Calculated properties

Compound, Space group, Method, Remark, Total magnetic moment per atom [μB per atom]
MoNbTi2, Fm-3m, GGA-PBE, -, 0.00
Cr3Si-type BeMo3, -, r²SCAN, -, 0.00
V2HfS4, P2/m, r²SCAN, -, 0.00
Co2Na2Si2O7, C2, r²SCAN, -, 0.00
BeNi2Ti, R-3m, r²SCAN, -, 0.00
Ag3KSe2, C2/m, r²SCAN, -, 0.00
InLiCs2F6, P-3m1, r²SCAN, -, 0.00
cubic CrKRb2F6, -, r²SCAN+U, -, 0.30
KSn2I5, I4/mcm, r²SCAN+rVV10, -, 0.00
V2CaO5, Cmcm, r²SCAN, -, 0.00
CuZnGeO4, Pccm, r²SCAN, -, 0.00
Sr2P2PoS5, P-1, r²SCAN, -, 0.00
GaCu2Y2Ge, P-6m2, r²SCAN, -, 0.00
Mn2NbN2H, P63/mmc, GGA-PBE, -, 0.00
CaCoN, P42/mmc, GGA-PBEsol, -, 0.00
RhY4LiSi4, P21/m, r²SCAN, -, 0.07
Ti2O, P-3m1, r²SCAN, -, 0.00
Co2OCl2, P-3m1, r²SCAN+rVV10, -, 0.00
BiHf2NbO8, P1, r²SCAN, -, 0.00
α-dipotassium carbonate, -, r²SCAN, -, 0.00
Zn(N3)2, C2, r²SCAN, -, 0.00
GdCrRuB6, Imm2, r²SCAN, -, 0.62
Be2NiSc, C2/m, GGA-PBE, -, 0.00
LuSb3F12, Cm, r²SCAN, -, 0.00
HfAuAl, F-43m, r²SCANh, -, 0.00
Pd3Te2, Cmcm, r²SCAN, -, 0.00
Sr2BaSb4, Cmmm, r²SCAN, -, 0.00
Ni5SbO8, Immm, r²SCAN+U, the magnetic order is undecided, 0.07
La4N2S3, Pnnm, HSE, -, 0.00
RbCaAs, P63/mmc, r²SCAN, -, 0.00
high-temperature tetragonal niobyl phosphate, -, r²SCAN+rVV10, -, 0.00
Nb(BO3)(TeO3), Pc, HSE, -, 0.00